DFT results

* SrPbTi2O6 (space group P4/mmm, tetragonal), -1% (001) biaxial strain: MACE-MPA-0+D3(BJ) (machine-learned potential) energy relative to the unstrained structure 2.756 meV/atom, average of the two in-plane principal stresses (tension taken as positive) -3.710 GPa
* ZrOHCl (space group Pmm2, orthorhombic), -1.6% (001) biaxial strain: CHGNet 0.3.0 (machine-learned potential) (remark: doubtful: it relaxed to a cell whose proportions differ from the given one's by over 8%) energy relative to the unstrained structure 1.728 meV/atom, average of the two in-plane principal stresses (tension taken as positive) -1.594 GPa
* InTe (space group P-6m2, hexagonal), +0.75% (0001) biaxial strain: PET-OMat-S+D3(BJ) (machine-learned potential) energy relative to the unstrained structure 0.808 meV/atom, average of the two in-plane principal stresses (tension taken as positive) 0.462 GPa
* MgCd2O3 (space group P-3m1, trigonal), -1% (0001) biaxial strain: DFT-PBEsol energy relative to the unstrained structure 1.882 meV/atom, average of the two in-plane principal stresses (tension taken as positive) -2.439 GPa
* Ba2TiSnO6 (space group P4/mmm), +1.2% uniaxial strain along [001]: PET-MAD-S 1.6 (machine-learned potential) energy relative to the unstrained structure 1.443 meV/atom, longitudinal stress in uniaxial tension (+) or compression (−) 2.812 GPa
* ordered In0.8Al0.2As (space group I-4m2, tetragonal), -2.4% uniaxial strain parallel to [100]: PBE+D3 energy relative to the unstrained structure 3.861 meV/atom, longitudinal stress in uniaxial tension (+) or compression (−) -1.880 GPa
* TaWAs2 (space group Pmm2, orthorhombic), -1% uniaxial strain parallel to [001]: PET-OMAD-S (machine-learned potential) energy relative to the unstrained structure 0.832 meV/atom, longitudinal stress in uniaxial tension (+) or compression (−) -1.657 GPa
* ordered RuGe0.5Si0.5 (space group P2_1, monoclinic), -0.75% uniaxial strain parallel to [010]: DFT-PBE energy relative to the unstrained structure 0.393 meV/atom, longitudinal stress in uniaxial tension (+) or compression (−) -1.223 GPa